First-principles data

tetragonal SrSnP (strontium tin phosphide) (space group P4/nmm, no. 129), r2SCAN structure
functional: PBEsol + Boltzmann transport with a constant mean free path
remark: not checked against measurements; without dispersion, so weakly bound layers or chains may lie too far apart
transverse orbital magnetoresistance Δρ/ρ at Bλ = 100 T nm (averaged over three axes): 0.56 %
transverse orbital magnetoresistance Δρ/ρ at Bλ = 1000 T nm (averaged over three axes): 20 %
orbital magnetoresistance with field parallel to current (average of three axes, B times mean free path = 100 T nm): 0.13 %
orbital magnetoresistance with field parallel to current (average of three axes, B times mean free path = 1000 T nm): 3.6 %

low-density SiO2 glass, one triplet O2 molecule, at one cell's lowest site, centred 3.15 Å from the nearest atom of the undisturbed glass, closest contact O to O 3.11 Å, at rest
functional: r2SCAN+rVV10
remark: the glass is a bond-switching model; the search can miss sites where the gas takes an electron or reacts
net molecular charge (Bader): -0.01 e
integrated spin density on the molecule divided by the free-molecule value: 1
molecular bond length: 1.224 angstrom
maximum atomic displacement of the glass: 0.03 angstrom
energy cost of deforming the glass: 0.00 eV

bare W(110), inhibitor layer of 1,3-diisopropylimidazol-2-ylidene (bound by IiPr → C9H15N2* + ½ H2), 1.48 nm² cell
functional: rev-vdW-DF2//r2SCAN+rVV10
remark: r2SCAN+rVV10 missed its lab check on layers' densities and losses
saturated surface coverage, with filling stopped when sites run out or the energy gain per further molecule is more than 2.0 eV below that of the first: 1.3 molecules per nm²

cristobalite-like germanium diselenide (space group I-42d, no. 122), vanadium replacing germanium
functional: DD-RSH-CAM
remark: this method missed its lab check on levels
spectral width of the emission at T = 300 K (e⁻ capture, initial q = 0): 0.36 eV

Si46N32C26H28 model of a-SiCN:H at 21 at% H, one CH4 molecule, at one cell's bottleneck, in a ring of 10 Si, 4 C and 6 N atoms, centred 1.18 Å from the nearest atom of the undisturbed glass, closest contact H to H 1.65 Å
functional: r2SCAN+rVV10
remark: the glass is a bond-switching model; for the intact gas, which may also react with the glass
jump length across the barrier: 6.5 angstrom
greatest start-to-end displacement of an atom of the glass matrix in the activated hop: 0.5 angstrom
single-jump E_a from the less stable side (coarser settings): 1.94 eV
single-hop migration barrier from the deeper site (coarser settings): 2.72 eV

clean Au(111), ordered monolayer of the thiol C12H26S (R-SH → RS* + ½ H2, R = dodecyl), 3.92 molecules per nm², 2 per cell
functional: rev-vdW-DF2
remark: not checked against measurements; without the herringbone reconstruction
work function Φ of the uncoated substrate: 5.49 eV

amorphous Al2O3 surface bearing 7.2 OH groups per nm², reaction Mo(CO)6 → Mo(CO)5* + CO at a full inhibitor layer of methanesulfonic acid (bound by MeSO3H + OH* → CH3SO3* + H2O; 3.6 per nm²), 1.11 nm² cell, gas at 10 Pa
functional: transition-state theory on HSE06-D3(BJ)//r2SCAN+rVV10
remark: not checked against measurements; an unconfirmed saddle; one patch of a glass that a learned potential made; the slab has a lower form; with estimated vibrations
base-10 logarithm of the unimolecular rate constant from the adsorbed state in s⁻¹ at 250 °C: -14.8

monoclinic InGaZnO4 (IGZO) (space group P2/m, no. 10), zinc vacancy defect neighboring tin replacing gallium, Ga and Zn ordered in rows, charge 0, spin 1/2, about C1 symmetry, nucleus: In with 6 O at 2.13 to 2.22 Å, 2.22 Å from the atom with the most spin, the higher in isotropic coupling's size of 2 such
functional: hybrid DFT (HSE06)
remark: this charge is never the stable one; the isotropic part lacks core polarization
¹¹⁵In isotropic hyperfine constant: -180 MHz
axial hyperfine parameter b for indium-115 (with A∥ = a + 2b): 1.61 MHz

gas-phase dissociative electron attachment e⁻ + Ta(O)Me2 → Ta(O)Me + CH3⁻
functional: ωB97M-V//ωB97X-D3(BJ)
remark: not checked against measurements; spin-contaminated
0 K thermochemical limit for the reaction: 3.32 eV

reaction Ru(PhEt)(chd)* + O* → Ru(chd)* + cyclo[C(CH2CH3)(O)CHCHCHCHCH]* on Ru(0001), PhEt: ethylbenzene, chd: 1,3-cyclohexadiene
functional: r2SCAN+rVV10//rev-vdW-DF2
remark: this method puts whole depositions too far uphill
reaction energy E_rxn, non-interacting separate adsorbates: -1.09 eV

anatase TiO2 with 1 In for Ti and 1 Ta for Ti in 8 formula units, lowest arrangement found, stress-free, space group P-42m, the ideal anatase cell's axes a ≤ b
functional: r2SCAN+rVV10
remark: not checked against measurements; its symmetry isn't settled
unit-cell edge length a: 3.813 angstrom
b-axis lattice constant: 3.813 angstrom
c: 9.832 angstrom
volume per formula unit: 35.74 Å3

the gas-phase reaction [InH2(NMe2)]2 → 2 InH2(NMe2)
functional: ωB97M(2)//PBE0-D3(BJ)
remark: not checked against measurements
dissociation enthalpy (T = 298 K): 205.5 kJ/mol

hydroxylated (001) surface of monoclinic HfO2 with 7.6 bridging OH groups per nm², surface Hf atom (bonded to 6 O, and to O of the adsorbate; 1.1 Å below the adsorbate-free surface's top heavy atom) beside reacted acetic acid (split into C2H3O2 (on Hf) and H (on O)), coverage 0.95 per nm²
functional: r2SCAN on r2SCAN+rVV10 geometries
remark: other products may be lower
Bader effective charge of hafnium in the ground state: 2.69 e
net Bader charge of the core-ionized hafnium atom, core-hole charge included: 2.83 e

orthorhombic HfSi2 (hafnium disilicide) (space group Cmcm, no. 63), carbon replacing silicon, the 4c Si site whose nearest neighbor is Si at 2.58 Å
functional: DFT (r2SCAN)
remark: not checked against measurements
relative formation energy of C (most stable site = 0) under extreme Hf-rich conditions, at which a native defect forms at no energy cost: 1.29 eV
relative formation energy of C (most stable site = 0) under extreme Si-rich conditions, at which a native defect forms at no energy cost: 2.25 eV
formation energy relative to the most stable C site, at the midpoint of the chemical potential range: 1.29 eV

amorphous indium gallium zinc oxide with an atomic ratio of In:Ga:Zn = 1:3:2, Ga atom (bonded to 4 O at 1.82 to 1.92 Å), defect-free, quenched sample 7
functional: LAK on r2SCAN geometries
remark: such values missed their lab check; a learned potential made the glass
⁷¹Ga quadrupolar coupling constant C_Q: 20.5 MHz

tetragonal P42/nmc ZrO2 co-doped with Ga on 3.12% of cation sites and F on 1.56% of anion sites, stress-free, one quasi-random Zr31GaO63F cell
functional: r2SCAN+rVV10
⟨Z*⟩ of Ga: 3.31 e
⟨Z*⟩ of Zr: 5.42 e
⟨Z*⟩ of O: -2.69 e
⟨Z*⟩ of F: -1.64 e